Simulation summary

r2SCAN+rVV10 predicts that a Si atom (bonded to 2 F, and to 3 Mo of the surface) of intact adsorbed SiF2 on clean Mo(110) surface (at a coverage of 0.89/nm²) has a shortest Si–F bond of 1.59 Å, a longest Si–F bond of 1.68 Å, a d_min(Si_ads–Mo_surf) of 2.45 Å, a longest Si–Mo(surf) bond length of 2.74 Å and a height h above the top non-H atom of the adsorbate-free slab of 2.0 Å.

binary-encounter-Bethe (BEB) theory on G0W0 levels//ωB97X-D3(BJ) gives gaseous SnBrI (name: bromoiodotin) (remark: not checked against measurements) an electron ionization (EI) cross-section peak energy of 52 eV.

binary-encounter-Bethe (BEB) theory on G0W0 levels//ωB97X-D3(BJ) predicts that gaseous AlH(nPr) (name: hydrido(propyl)aluminium) (remark: not checked against measurements) has an electron-impact TICS at 8 eV of 0.107 Å², an electron-impact TICS at 10 eV of 0.544 Å², an electron-impact TICS at 12 eV of 1.19 Å², an electron-impact TICS at 15 eV of 2.87 Å², an electron-impact TICS at 20 eV of 6.01 Å² and an electron-impact TICS at 30 eV of 10.1 Å².

r²SCAN predicts that diffusion of the interstitial C along the coincidence interface of NiAl(110) with N-terminated wurtzite AlN(000-1) (8:11 coincidence cell, rotation angle 12.4°, AlN strained by 3.7% and -2.7%) (remark: this method missed its lab check; an idealized interface; some host atoms leave their sites in the lowest form) has an energy barrier to migration along [001] of 1.83 eV, an energy barrier to migration along [1-10] of 1.31 eV, a migration barrier along the easiest direction, referenced to bulk of 0.88 eV and a migration barrier in the easiest direction minus the bulk's, plus the segregation energy of -1.06 eV.

HSE06 + transition-state theory with r2SCAN prefactors predicts that interstitial Cl in amorphous In-Ga-Zn oxide (In:Ga:Zn = 1:1:4) (mean over sites) (remark: a learned potential made the glass; not checked against measurements; a lower hop is often missed; one hop doesn't show how mobile it is) has a lg of the lowest-barrier Cl migration-hop rate in s⁻¹, charge -1, at 100 °C of -8.7, a lg of the lowest-barrier Cl migration-hop rate in s⁻¹, charge -1, at 250 °C of -2.7 and a lg of the lowest-barrier Cl migration-hop rate in s⁻¹, charge -1, at 400 °C of 0.6.

r2SCAN+rVV10 gives a Mg adatom on Nb(110) a shortest adatom–Nb bond length at the global-minimum site of 2.89 Å, an adatom height at the lowest-energy site, relative to the outermost atom of the clean surface of 2.33 Å and an adatom local spin magnetic moment, magnitude, by Hirshfeld analysis at the energetically most favourable site of 0.00 μB.

HSE predicts that the complex formed by a Ca-for-Al substitution and a Mg-for-Al substitution in wurtzite AlN (charge -1, spin 1/2, about Cs symmetry, nucleus: Al with 4 N at 1.89 Å, 4.15 Å from the atom with the most spin, mean of 2 alike) has a ²⁷Al nuclear quadrupole coupling constant (NQCC) of 0.92 MHz, a η of 0.20 and a Voronoi atomic spin population ρ of 0.000 electrons.

HSE06//r2SCAN+rVV10 predicts that the removal of one surface atom as NH3(g) on β-Si3N4(10-10) bearing 4.5 NH2 and 4.5 NH per nm², following the adsorption of 1.5 HCl per nm² (periodic surface cell, 1.32 nm² in area) (remark: not checked against measurements; an upper bound) has an E_removal (easiest site found, any ligands from the surface) of 0.68 eV.